When the Li_Cd defect in β-cadmium diphosphide (P4₃2₁2) is calculated with the study of a defect (r²SCAN, against HSE06's band edges), the mid-gap defect formation energy in the most favourable chemical-potential limit is 0.33 eV and the defect formation energy at mid-gap on the lowest-energy site under the most favorable growth conditions is 0.33 eV.
We ran the study of a defect (r²SCAN, against HSE06's band edges) on the Niᵢ defect in 2H-silicon carbide (P6₃mc) and found that its mid-gap defect formation energy in the most favourable chemical-potential limit is 4.86 eV and its midgap interstitial formation energy E_form relative to the elemental phase is 4.37 eV.
When interstitial Cl in Sn3GeO5 (P21) is calculated with the study of a defect (r²SCAN, against HSE06's band edges), the mid-gap defect formation energy in the most favourable chemical-potential limit is 1.91 eV and the formation energy of interstitial Cl at mid-gap, referenced to elemental Cl is 0.19 eV.
We ran the study of a defect (r²SCAN+rVV10, against HSE06's band edges) on the Feᵢ defect in ordered Mg₀.₂Cd₀.₈Se (I4̄) and found that its mid-gap defect formation energy in the most favourable chemical-potential limit is 1.39 eV and its midgap interstitial formation energy E_form relative to the elemental phase is 1.39 eV.
We ran the study of a defect (r²SCAN+rVV10, against HSE06's band edges) on the Agᵢ defect in Sc₂TeS₂ (Immm) and found that its mid-gap defect formation energy in the most favourable chemical-potential limit is 0.02 eV and its midgap interstitial formation energy E_form relative to the elemental phase is 0.02 eV.
When the Sb_Se defect in Cu₂MgSiSe₃S (Cm) is calculated with the study of a defect (r²SCAN, against HSE06's band edges), the mid-gap defect formation energy in the most favourable chemical-potential limit is 1.57 eV.
When interstitial Ga in Mg2GeO4 (Fd-3m) is calculated with the study of a defect (r²SCAN, against HSE06's band edges), the mid-gap defect formation energy in the most favourable chemical-potential limit is 4.09 eV and the midgap interstitial formation energy E_form relative to the elemental phase is 3.25 eV.
We ran the study of a defect (r²SCAN, against HSE06's band edges) on the Feᵢ defect in ZnCN₂ (zinc cyanamide) (I4̄2d) and found that its mid-gap defect formation energy in the most favourable chemical-potential limit is 3.08 eV and its midgap interstitial formation energy E_form relative to the elemental phase is 2.95 eV.
When the Liᵢ defect in AgMg₂InSe₄ (Cm) is calculated with the study of a defect (r²SCAN+rVV10, against HSE06's band edges), the mid-gap defect formation energy in the most favourable chemical-potential limit is 0.63 eV and the midgap interstitial formation energy E_form relative to the elemental phase is -1.48 eV.
We ran the study of a defect (r²SCAN+rVV10, against HSE06's band edges) on the Ge_Sn defect in MgCdSn₂As₄ (I4̄) and found that its mid-gap defect formation energy in the most favourable chemical-potential limit is 0.13 eV and its defect formation energy at mid-gap on the lowest-energy site under the most favorable growth conditions is 0.12 eV.
When the B_Si defect in zinc silicate phase II is calculated with the study of a defect (r²SCAN, against HSE06's band edges, with one trapped carrier's self-interaction removed), the mid-gap defect formation energy in the most favourable chemical-potential limit is 1.44 eV.
When the Fe_Ti defect in Pb₂Ti₃O₈ (C2/m) is calculated with the study of a defect (r²SCAN+rVV10, against HSE06's band edges), the mid-gap defect formation energy in the most favourable chemical-potential limit is 0.12 eV and the defect formation energy at mid-gap on the lowest-energy site under the most favorable growth conditions is -0.05 eV.
When the Coᵢ defect in ordered InAs₀.₅P₀.₅ (P4̄m2) is calculated with the study of a defect (r²SCAN+rVV10, against HSE06's band edges), the mid-gap defect formation energy in the most favourable chemical-potential limit is 1.90 eV and the midgap interstitial formation energy E_form relative to the elemental phase is 1.55 eV.
We ran the study of a defect (r²SCAN+rVV10, against HSE06's band edges) on the Mnᵢ defect in Cu₂ZnGeTe₃S (Cm) and found that its mid-gap defect formation energy in the most favourable chemical-potential limit is 1.78 eV and its midgap interstitial formation energy E_form relative to the elemental phase is 0.59 eV.
We ran the study of a defect (r²SCAN, against HSE06's band edges) on the Brᵢ defect in La₂O₂(O₂) (C2/m) and found that its mid-gap defect formation energy in the most favourable chemical-potential limit is 4.04 eV and its midgap interstitial formation energy E_form relative to the elemental phase is 2.96 eV.
We ran the study of a defect (r²SCAN, against HSE06's band edges) on the F_O defect in cassiterite (tin dioxide) and found that its mid-gap defect formation energy in the most favourable chemical-potential limit is -1.00 eV.